First-principles data

## RbTi2Br9 (P2/c), Tb on Rb's site
r2SCAN+rVV10 with HSE06 band edges results
remark: further charges may be stable
non-4f unpaired-electron count for net charge +2: 0.00
non-4f unpaired-electron count for net charge +1: 1
non-4f unpaired-electron count for net charge 0: 0.00

## rhombohedral ordered Mg0.8Zn0.2Se (R3m, #160), substitutional Pr on the Zn site
r2SCAN+rVV10 with HSE06 band edges results
remark: further charges may be stable
non-4f unpaired-electron count for net charge +1: 0.00
non-4f unpaired-electron count for net charge 0: 1

## SnGeO4 (Cmmm), Tm on Sn's site
r2SCAN with HSE06 band edges results
remark: further charges may be stable
non-4f unpaired-electron count for net charge 0: 1
non-4f unpaired-electron count for net charge -1: 0.00

## rhombohedral RbDyS2 (R-3m, #166), Rb on the Dy site
r2SCAN+rVV10 with HSE06 band edges results
remark: further charges may be stable
non-4f unpaired-electron count for net charge -1: 1
non-4f unpaired-electron count for net charge -2: 0.00

## double perovskite Sr2DyNbO6, substitutional Mg on the Dy site
r2SCAN with HSE06 band edges results
non-4f unpaired-electron count for net charge +2: 1
non-4f unpaired-electron count for net charge +1: 0.00
non-4f unpaired-electron count for net charge 0: 1
non-4f unpaired-electron count for net charge -1: 0.00

## orthorhombic ZnWO3F2 (Cmcm, #63), substitutional Tm on the Zn site
r2SCAN with HSE06 band edges results
remark: further charges may be stable
non-4f unpaired-electron count for net charge +1: 0.00
non-4f unpaired-electron count for net charge 0: 1

## α-pentalithium aluminate, substitutional Ho on the Li site, 8c site (0.17, 0.62, 0.61)
r2SCAN with HSE06 band edges results
remark: further charges may be stable
non-4f unpaired-electron count for net charge +2: 0.00
non-4f unpaired-electron count for net charge +1: 1
non-4f unpaired-electron count for net charge 0: 0.00

## Mg2NbN3 (C2/c), Pr on Mg's site
r2SCAN with HSE06 band edges results
remark: further charges may be stable
non-4f unpaired-electron count for net charge +1: 0.00
non-4f unpaired-electron count for net charge 0: 1

## tetragonal In2Se2S (I41md, #109), substitutional Ho on the In site
r2SCAN+rVV10 with HSE06 band edges results
non-4f unpaired-electron count for net charge +1: 1
non-4f unpaired-electron count for net charge 0: 0.00
non-4f unpaired-electron count for net charge -2: 0.00

## Pd(IO3)2 (Pbca), Nd on Pd's site
r2SCAN+rVV10 with HSE06 band edges results
remark: further charges may be stable
non-4f unpaired-electron count for net charge +1: 0.00
non-4f unpaired-electron count for net charge 0: 1

## orthorhombic CsTbZnSe3 (Cmcm, #63), missing Tb atom
r2SCAN+rVV10 with HSE06 band edges results
remark: further charges may be stable
non-4f unpaired-electron count for net charge +1: 0.00
non-4f unpaired-electron count for net charge -1: 0.00
non-4f unpaired-electron count for net charge -2: 1
non-4f unpaired-electron count for net charge -3: 0.00

## tetragonal strontium magnesium molybdate, substitutional Pr on the Sr site
r2SCAN with HSE06 band edges results
remark: further charges may be stable; Its formation energy is below zero at every Fermi level, so either the crystal takes up this defect in bulk, or a competing phase that would limit it isn't listed
non-4f unpaired-electron count for net charge +1: 0.00
non-4f unpaired-electron count for net charge 0: 1

## tetragonal Ba2HfO4 (I4/mmm, #139), substitutional Sm on the Ba site
r2SCAN with HSE06 band edges results
remark: further charges may be stable
non-4f unpaired-electron count for net charge +1: 0.00
non-4f unpaired-electron count for net charge 0: 1

## Na3SmBr6 (R-3), interstitial Sm
r2SCAN+rVV10 with HSE06 band edges results
non-4f unpaired-electron count for net charge +3: 0.00
non-4f unpaired-electron count for net charge +2: 1
non-4f unpaired-electron count for net charge +1: 2
non-4f unpaired-electron count for net charge 0: 3
non-4f unpaired-electron count for net charge -1: 2

## orthorhombic Ca2TiO4 (Pnma, #62), substitutional Sm on the Ca site, 4c site (0.22, 0.25, 0.49)
r2SCAN with HSE06 band edges results
remark: further charges may be stable
non-4f unpaired-electron count for net charge +1: 0.00
non-4f unpaired-electron count for net charge 0: 1

## tetragonal K3Zn2F7 (I4/mmm, #139), substitutional Gd on the Zn site
r2SCAN with HSE06 band edges results
remark: further charges may be stable
non-4f unpaired-electron count for net charge +1: 0.00
non-4f unpaired-electron count for net charge 0: 1

## monoclinic Bi6ZnO7(PO4)2 (C2, #5), substitutional Er on the Bi site, 4c site (0.03, 0.54, 0.74)
r2SCAN with HSE06 band edges results
non-4f unpaired-electron count for net charge +2: 0.00
non-4f unpaired-electron count for net charge +1: 1
non-4f unpaired-electron count for net charge 0: 0.00

## thortveitite (scandium disilicate), substitutional Pr on the Sc site
r2SCAN with HSE06 band edges results
non-4f unpaired-electron count for net charge +1: 1
non-4f unpaired-electron count for net charge 0: 0.00

## orthorhombic Ra2In2O5 (Ima2, #46), substitutional Dy on the In site, Wyckoff site 4a, x = 0, y = 0, z = 0.5
r2SCAN with HSE06 band edges results
remark: Its formation energy is below zero at every Fermi level, so either the crystal takes up this defect in bulk, or a competing phase that would limit it isn't listed
non-4f unpaired-electron count for net charge +1: 1
non-4f unpaired-electron count for net charge 0: 0.00

## hexagonal Tb3CuSnS7 (P63, #173), missing Tb atom
r2SCAN with HSE06 band edges results
non-4f unpaired-electron count for net charge +1: 0.00
non-4f unpaired-electron count for net charge -1: 0.00
non-4f unpaired-electron count for net charge -2: 1
non-4f unpaired-electron count for net charge -3: 0.00

## triclinic AgZn3InS5 (P1, #1), substitutional Dy on the Ag site, Wyckoff site 1a, x = 0.5, y = 0.52, z = 0.6
r2SCAN with HSE06 band edges results
non-4f unpaired-electron count for net charge +2: 0.00
non-4f unpaired-electron count for net charge +1: 1
non-4f unpaired-electron count for net charge 0: 0.00

## orthorhombic Dy2OS2 (Pnma, #62), substitutional Mn on the Dy site, 4c site (0.16, 0.25, 0.76)
r2SCAN with HSE06 band edges results
non-4f unpaired-electron count for net charge +1: 3
non-4f unpaired-electron count for net charge 0: 4
non-4f unpaired-electron count for net charge -1: 5

## ErMoO4F (P21/c), Mg on Er's site
r2SCAN with HSE06 band edges results
remark: further charges may be stable
non-4f unpaired-electron count for net charge 0: 1
non-4f unpaired-electron count for net charge -1: 0.00

## orthorhombic CsErZnSe3 (Cmcm, #63), Zn on the Er site
r2SCAN+rVV10 with HSE06 band edges results
non-4f unpaired-electron count for net charge +1: 0.00
non-4f unpaired-electron count for net charge 0: 1
non-4f unpaired-electron count for net charge -1: 0.00

## rhombohedral TlDySe2 (R-3m, #166), Dy on the Tl site
r2SCAN+rVV10 with HSE06 band edges results
remark: further charges may be stable
non-4f unpaired-electron count for net charge +2: 0.00
non-4f unpaired-electron count for net charge +1: 1
non-4f unpaired-electron count for net charge 0: 0.00

## rhombohedral NaSmSe2 (R-3m, #166), substitutional Fe on the Sm site
r2SCAN+rVV10 with HSE06 band edges results
non-4f unpaired-electron count for net charge +1: 4
non-4f unpaired-electron count for net charge 0: 5
non-4f unpaired-electron count for net charge -1: 4

## monoclinic Pr2(HPO3)3·H2O (P21/c, #14), Pr self-interstitial
r2SCAN with HSE06 band edges results
non-4f unpaired-electron count for net charge -3: 0.00

## rhombohedral Sr7Hf(BO3)6 (R-3, #148), substitutional Gd on the Sr site, Wyckoff site 3a, x = 0, y = 0, z = 0
r2SCAN with HSE06 band edges results
non-4f unpaired-electron count for net charge +1: 0.00
non-4f unpaired-electron count for net charge 0: 1
non-4f unpaired-electron count for net charge -1: 0.00

## monoclinic ordered CaHf0.5Zr0.5O3 (P21/c, #14), substitutional Er on the Ca site
r2SCAN with HSE06 band edges results
remark: further charges may be stable
non-4f unpaired-electron count for net charge +1: 0.00
non-4f unpaired-electron count for net charge 0: 1

## PbFCl-type strontium fluorochloride, substitutional Tb on the Sr site
r2SCAN with HSE06 band edges results
remark: further charges may be stable
non-4f unpaired-electron count for net charge +1: 0.00
non-4f unpaired-electron count for net charge 0: 1

## tetragonal TbSF (P4/nmm, #129), substitutional vanadium on the Tb site
r2SCAN with HSE06 band edges results
non-4f unpaired-electron count for net charge +2: 0.00
non-4f unpaired-electron count for net charge +1: 1
non-4f unpaired-electron count for net charge 0: 2
non-4f unpaired-electron count for net charge -1: 3

## SrTaF7 (P21/m), Er on Sr's site
r2SCAN with HSE06 band edges results
remark: further charges may be stable
non-4f unpaired-electron count for net charge +1: 0.00
non-4f unpaired-electron count for net charge 0: 1